formula, case, functional, remark, result
"m-HfO2 (001) slab in vacuum (P21/c, 7 cation layers)", no adsorbates, r2SCAN+rVV10, not checked against measurements, "cation sublattice layer spacing L1–L2 (L1 at the surface, both faces averaged) 2.630 angstrom; cation sublattice layer spacing L2–L3 (L1 at the surface, both faces averaged) 2.621 angstrom; cation sublattice layer spacing L3–L4 (L1 at the surface, both faces averaged) 2.611 angstrom"
vacuum-separated ZrO2 (101) slab containing 7 cation planes and constructed from the nonpolar orthorhombic structure (space group Pbcn), "hkl relative to a 5.0 Å × 5.6 Å × 5.2 Å cell, unpassivated", r2SCAN+rVV10, not checked against measurements; the Pbcn crystal isn't quite a minimum, "vertical distance from cation layer 1 to cation layer 2, counted from the face where the vacuum level is higher 1.295 angstrom; vertical distance from cation layer 2 to cation layer 3, counted from the face where the vacuum level is higher 2.079 angstrom; vertical distance from cation layer 3 to cation layer 4, counted from the face where the vacuum level is higher 1.712 angstrom; vertical distance from cation layer 4 to cation layer 5, counted from the face where the vacuum level is higher 1.782 angstrom; vertical distance from cation layer 5 to cation layer 6, counted from the face where the vacuum level is higher 2.090 angstrom; vertical distance from cation layer 6 to cation layer 7, counted from the face where the vacuum level is higher 1.253 angstrom"
"m-Hf0.5Zr0.5O2 (-101) slab in vacuum (P21/c, 8 cation layers)", "alternating Hf and Zr planes, 2 O per surface per 35 Å² cell replaced by 2 F each", r2SCAN+rVV10, not checked against measurements, "cation sublattice layer spacing L1–L2 (L1 at the surface, both faces averaged) 1.985 angstrom; cation sublattice layer spacing L2–L3 (L1 at the surface, both faces averaged) 1.988 angstrom; cation sublattice layer spacing L3–L4 (L1 at the surface, both faces averaged) 1.980 angstrom; cation sublattice layer spacing L4–L5 (L1 at the surface, both faces averaged) 1.983 angstrom"
"free-standing SnO2(001) thin film (rutile, P42/mnm, 8 cation layers)", no adsorbates, r2SCAN+rVV10, not checked against measurements, "cation sublattice layer spacing L1–L2 (L1 at the surface, both faces averaged) 1.255 angstrom; cation sublattice layer spacing L2–L3 (L1 at the surface, both faces averaged) 1.830 angstrom; cation sublattice layer spacing L3–L4 (L1 at the surface, both faces averaged) 1.453 angstrom; cation sublattice layer spacing L4–L5 (L1 at the surface, both faces averaged) 1.732 angstrom"